DFT results

compound	symmetry	case	functional	remark	carbon-13 contact hyperfine coupling [MHz]	dipolar ¹³C hyperfine coupling constant T (A∥ = a_iso + 2T) [MHz]	N↑ − N↓ in the atom's Voronoi cell [electrons]
4H-carborundum	P6_3mc, No. 186	point defect H_{i}, 4H polytype, charge 0, spin 1/2, about C3v symmetry, nucleus: C with 4 Si at 1.88 to 1.91 Å and 1 H at 2.09 Å, 2.09 Å from the atom with the most spin, mean of 3 alike	PBEsol on HSE06 geometries	this charge is never the stable one	18.1	4.19	0.040